Calculated properties

- bare Si(100), with buckled dimers (p(2×2)) versus amorphous Si2N2O with 1.7 NH2, 3.4 OH and 3.4 NH per nm², initial uptake of methylsilane with no inhibitor, precursor at 10 Pa: transition-state theory on optB88-vdW//r²SCAN+rVV10 (no better than guessing on published processes) (remark: r2SCAN+rVV10 missed its lab check on sticking probabilities; first steps on ideal surfaces, not a film's selectivity; one patch of a glass that a learned potential made; the limits are for a further step that takes 1 s or no time; the slab has a lower form; this approach missed its lab check on selectivity; uptake on bare Si may be too low) log10(uptake rate on bare Si / uptake rate on Si2N2O) at 600 °C (lower bound) 5.2, log10 uptake rate ratio (bare Si/Si2N2O, 600 °C, upper bound) 6.4